First-principles data

At the PBEsol on HSE06 geometries level, a defect pair of a missing Si atom and C-site F in 4H-SiC (4H polytype, charge 0, spin 1/2, on the hexagonal site of C and the quasi-cubic site of Si, about C1 symmetry, nucleus: C with 3 Si at 1.83 Å, with the most spin) shows an isotropic ¹³C hyperfine coupling constant of 74.1 MHz, a b(¹³C) (where A∥ = a + 2b) of 41.4 MHz and a ∫(ρ↑ − ρ↓) dV over the atom's Voronoi cell of 0.476 electrons. At the a collision-limit estimate on r²SCAN-D4//PBE0-D3(BJ) level, the gas-phase reaction GeCl4(PMe3) → GeCl4 + PMe3 (remark: not checked against measurements; at the collision or kT/h limit) shows a log10 of the upper limit to the high-pressure-limit rate constant (s⁻¹) at 200 °C of 13.0. According to transition-state theory on HSE06-D3(BJ)//r²SCAN+rVV10, methoxo(methyl)bis(methylcyclopentadienyl)hafnium adsorbed on amorphous Ta2O5 with 4.7 OH per nm² (1.27 nm² cell, gas at 10 Pa) (remark: not checked against measurements; one patch of a glass that a learned potential made; the adsorbed molecule has a nearly broken bond; the slab has a lower form) has a log₁₀ of the equilibrium fractional surface coverage of the undissociated molecule at 250 °C, reactions excluded of 0.0. At the r2SCAN level, a Zn atom (neighbours O at 1.92, 1.93, 2.06 and 2.18 Å; nearest metal Zn at 2.86 Å; 2.28 Å from the defect) at an O vacancy (charge +2; the missing O was bonded to 1 In, 1 Ga and 2 Zn; nearest metals Zn at 2.1 Å, In at 2.2 Å, Zn at 2.3 Å, Ga at 2.6 Å and Ga at 3.6 Å) in melt-quenched amorphous InGaZnO4 (quench rate 3 K/ps) (remark: not checked against measurements; a learned potential made the glass; includes a lasting rearrangement of the glass; without the cell's charged background, about 0.2 eV higher per unit of positive charge; with the core hole its sign may differ) shows an initial-state Zn 1s core-level shift (CLS) from the mean Zn binding energy in the defect-free film of 0.49 eV and a Zn 1s BE shift (initial state only, same atom, defective minus pristine) of 0.80 eV.